Hf2TiGeO8 [P2]; DFT (PBE); ρ 6.583 g cm⁻³; mean distance to the closest neighbouring atom 1.945 Å; a-axis lattice constant 5.465 Å; unit-cell parameter b 5.478 Å; cell length c 5.775 Å; cell angle beta (conventional cell) 118.0 °
HfTa2Ge4Si2 [P2]; DFT (PBEsol); ρ 10.38 g cm⁻³; mean distance to the closest neighbouring atom 2.625 Å; a-axis lattice constant 4.910 Å; unit-cell parameter b 6.767 Å; cell length c 4.920 Å; cell angle beta (conventional cell) 119.8 °
HfNb2Zr2N5 [Cm]; DFT (PBE); ρ 8.894 g cm⁻³; mean distance to the closest neighbouring atom 2.223 Å; a-axis lattice constant 10.64 Å; unit-cell parameter b 3.186 Å; cell length c 7.786 Å; cell angle beta (conventional cell) 119.3 °
Y4Pt4Sn3Ge [P-43m]; r2SCAN meta-GGA; ρ 9.158 g cm⁻³; mean distance to the closest neighbouring atom 2.834 Å; a-axis lattice constant 6.571 Å; Sn–neighbour distance averaged over the 4 closest atoms 2.857 Å; Ge–neighbour distance averaged over the 4 closest atoms 2.810 Å
Cd2Mg5Hg3S8TeSe [Pm]; DFT (PBEsol); ρ 4.675 g cm⁻³; mean distance to the closest neighbouring atom 2.498 Å; a-axis lattice constant 7.118 Å; unit-cell parameter b 4.158 Å; cell length c 17.12 Å; cell angle beta (conventional cell) 98.42 °
MgCdPbO4 [Imma]; DFT-LDA; ρ 7.490 g cm⁻³; mean distance to the closest neighbouring atom 2.094 Å; a-axis lattice constant 6.249 Å; unit-cell parameter b 6.393 Å; cell length c 9.054 Å; Cd–neighbour distance averaged over the 6 closest atoms 2.242 Å
KRbPd3Te4 [Fdd2]; DFT (PBE); ρ 5.446 g cm⁻³; mean distance to the closest neighbouring atom 2.921 Å; a-axis lattice constant 6.884 Å; unit-cell parameter b 11.90 Å; cell length c 28.42 Å; Rb–neighbour distance averaged over the 15 closest atoms 3.963 Å
Hf2TeSO10 [Pmc2_1]; DFT (PBE); ρ 4.530 g cm⁻³; mean distance to the closest neighbouring atom 1.730 Å; a-axis lattice constant 5.735 Å; unit-cell parameter b 7.186 Å; cell length c 12.04 Å; S–neighbour distance averaged over the 4 closest atoms 1.495 Å
HfSn3Zr4S16 [C2/m]; PBE+D3(BJ); ρ 4.391 g cm⁻³; mean distance to the closest neighbouring atom 2.546 Å; a-axis lattice constant 11.55 Å; unit-cell parameter b 14.56 Å; cell length c 8.513 Å; cell angle beta (conventional cell) 131.8 °
Ba4SnPb3S8 [P1]; r2SCAN meta-GGA; ρ 5.204 g cm⁻³; mean distance to the closest neighbouring atom 2.803 Å; a-axis lattice constant 6.233 Å; unit-cell parameter b 6.308 Å; cell length c 12.57 Å; Sn–neighbour distance averaged over the 3 closest atoms 2.599 Å
Si4GeC3 [P3m1]; DFT (PBE); ρ 3.374 g cm⁻³; mean distance to the closest neighbouring atom 1.959 Å; a-axis lattice constant 3.048 Å; cell length c 13.52 Å; C–neighbour distance averaged over the 4 closest atoms 1.882 Å; Ge–neighbour distance averaged over the 4 closest atoms 2.916 Å
TiV2WO10 [Pmn21]; r2SCAN meta-GGA; ρ 3.769 g cm⁻³; mean distance to the closest neighbouring atom 1.735 Å; a-axis lattice constant 5.457 Å; unit-cell parameter b 11.73 Å; cell length c 6.792 Å; Ti–neighbour distance averaged over the 4 closest atoms 1.805 Å
Pb4Se3S [Pm-3m]; DFT (PBEsol); ρ 8.188 g cm⁻³; mean distance to the closest neighbouring atom 3.030 Å; a-axis lattice constant 6.061 Å; S–neighbour distance averaged over the 6 closest atoms 3.030 Å; Se–neighbour distance averaged over the 6 closest atoms 3.030 Å
Hf3Sn3O2 [P-62m]; DFT (PBEsol); ρ 9.904 g cm⁻³; mean distance to the closest neighbouring atom 2.411 Å; a-axis lattice constant 6.355 Å; cell length c 4.427 Å; Sn–neighbour distance averaged over the 2 closest atoms 3.046 Å
CaMg2AsN [C2/m]; DFT (PBE); ρ 2.720 g cm⁻³; mean distance to the closest neighbouring atom 2.255 Å; a-axis lattice constant 15.99 Å; unit-cell parameter b 4.155 Å; cell length c 6.559 Å; cell angle beta (conventional cell) 95.64 °
TaFe3 [Fm-3m]; DFT (PBE); ρ 11.30 g cm⁻³; mean distance to the closest neighbouring atom 2.552 Å; a-axis lattice constant 5.894 Å; Ta–neighbour distance averaged over the 8 closest atoms 2.552 Å; Fe–neighbour distance averaged over the 8 closest atoms 2.552 Å
Al4PN3 [P-43m]; DFT (PBEsol); ρ 2.975 g cm⁻³; mean distance to the closest neighbouring atom 1.992 Å; a-axis lattice constant 4.657 Å; N–neighbour distance averaged over the 4 closest atoms 1.963 Å; P–neighbour distance averaged over the 4 closest atoms 2.200 Å
Mg2BeB2O6 [Pnn2]; DFT (PBEsol); ρ 3.141 g cm⁻³; mean distance to the closest neighbouring atom 1.537 Å; a-axis lattice constant 4.468 Å; unit-cell parameter b 5.185 Å; cell length c 7.997 Å; Mg–neighbour distance averaged over the 6 closest atoms 2.072 Å
Li2Sb2Se3S [P1]; DFT (PBEsol); ρ 4.984 g cm⁻³; mean distance to the closest neighbouring atom 2.687 Å; a-axis lattice constant 5.554 Å; unit-cell parameter b 5.582 Å; cell length c 6.886 Å; S–neighbour distance averaged over the 6 closest atoms 2.766 Å
bcc K; DFT (PBEsol); ρ 0.939 g cm⁻³ [experiment: density = 0.862 g/cm³ (at STP)]
B2TaNbO8 [I-4m2]; DFT (PBE); ρ 6.460 g cm⁻³; mean distance to the closest neighbouring atom 1.577 Å; a-axis lattice constant 6.281 Å; cell length c 5.519 Å; Nb–neighbour distance averaged over the 8 closest atoms 2.087 Å; Ta–neighbour distance averaged over the 8 closest atoms 2.086 Å
Cu4MnCdSn2S8 [Amm2]; DFT (PBE); ρ 4.471 g cm⁻³; mean distance to the closest neighbouring atom 2.361 Å; a-axis lattice constant 7.878 Å; unit-cell parameter b 7.876 Å; cell length c 10.96 Å; Mn–neighbour distance averaged over the 4 closest atoms 2.422 Å
InAl3AsP3 [Cm]; DFT (PBEsol); ρ 3.412 g cm⁻³; mean distance to the closest neighbouring atom 2.397 Å; a-axis lattice constant 7.940 Å; unit-cell parameter b 7.951 Å; cell length c 6.861 Å; cell angle beta (conventional cell) 125.2 °
InAlMgO4 [Cm]; DFT (PBE); ρ 4.739 g cm⁻³; mean distance to the closest neighbouring atom 1.960 Å; Al–neighbour distance averaged over the 5 closest atoms 1.898 Å